Simulation summary

Task: estimate the DFT (r2SCAN) result for SrLu2ZrO6 (R3, no. 146).
Answer: E_form -3.67 eV atom⁻¹

Q: What does AFQMC on cohesion (against r2SCAN) give for CsAgO (Cmcm, no. 63)?
A: The AFQMC correction to the cohesive energy is -0.04 eV atom⁻¹.

Task: estimate the DFT (r2SCAN) result for Na2RuRh3B4 (C2, no. 5).
Answer: E_form -0.26 eV atom⁻¹

Q: What does r2SCAN+rVV10 give for Tl4GeTe4 (P-421c)?
A: The E_form is -0.23 eV atom⁻¹.

Q: What does DFT (r2SCAN) give for LaGaAlH (I41md, no. 109) (element: H)?
A: The avg. E_bind of H in the lattice is 0.63 eV atom⁻¹, the volume change upon hydrogen uptake relative to the hydrogen-free structure is -2.7 %, the energy above competing phases after complete H removal is 17 meV atom⁻¹, the abs(ΔV/V_empty) on insertion of its H is 2.7 % and the average H binding energy is 0.63 eV.

Q: What does DFT (r2SCAN) give for Rh2TiAl (Fm-3m, no. 225)?
A: The E_form is -1.06 eV atom⁻¹.

Q: What does r2SCAN+D4 give for β-PtI2?
A: The mass per unit volume is 7.48 g/cm³.
As measured, it has a density of 7.65 g/cm³.

Q: What does r2SCAN+rVV10 give for CsAgSiCl6 (P21, no. 4)?
A: The E_form is -1.49 eV atom⁻¹.

Task: estimate the r2SCAN+rVV10 result for CaTi(BO3)2 (R-3, no. 148).
Answer: E_form -3.09 eV atom⁻¹

Q: What does DFT (r2SCAN) give for Rh2HfGa (Fm-3m)?
A: The net spin moment is 0.10 μB per atom.

Q: What does DFT (r2SCAN) give for BaZnGe (P4/nmm, no. 129)?
A: The net spin moment is 0.00 μB per atom.

Q: What does DFT (PBE) give for NaInSi2O6 pyroxene?
A: The mass per unit volume is 3.97 g/cm³, the formation energy with respect to competing phases is -14 meV atom⁻¹ and the cohesive energy is 5.49 eV atom⁻¹.
Measurements on it find a density of 4.13 g/cm³ (pyroxene, calculated from X-ray cell).

Task: estimate the r2SCAN+rVV10 result for Cs2CuBi (Cmcm).
Answer: E_form -0.32 eV atom⁻¹

Q: What does DFT (r2SCAN) give for Au4Al (P213)?
A: The net spin moment is 0.00 μB per atom.

Task: estimate the DFT (PBE) result for inverse spinel Mn2FeO4 (Imma, no. 74).
Answer: net spin moment 0.14 μB per atom
Measurements on Mn2FeO4 (spinel) find a saturation moment per atom of 0.221 μB.

Q: What does DFT (PBE) give for Dy2ReOsB4 (Pmc21, no. 26)?
A: The mass per unit volume is 12.27 g/cm³ and the electronic density of states at the Fermi level N(EF) is 0.55 per eV per atom.